{"compound": "BaScIr6Si4", "space_group": "P6/mmm, no. 191", "method": "DFT (PBE)", "remark": "doubtful: it includes the strain energy of another functional's geometry", "E_f [eV atom⁻¹]": -0.64}
{"compound": "cubic BTO", "space_group": "Pm-3m, no. 221", "system": "uniaxial [110] strain of +0.5%", "method": "rigid-ion Morse (force field)", "E(ε) − E(0) [meV per atom]": 0.229, "σ_uniaxial (tensile > 0) [GPa]": 1.139}
{"compound": "PbSiGe2", "space_group": "P3m1, no. 156", "system": "+2.4% [11-20]/[1-100] shear strain", "method": "DFT (PBEsol)", "mean distance to the closest neighbouring atom [Å]": 2.489, "minimum first-shell coordination distance d_min of Ge [Å]": 2.413, "distance from germanium to the furthest atom in its first coordination sphere [Å]": 2.724}
{"compound": "Ti2MnFe", "space_group": "P4/mmm, no. 123", "method": "DFT (r2SCAN)", "remark": "doubtful", "net magnetization [Bohr magnetons per atom]": 0.21}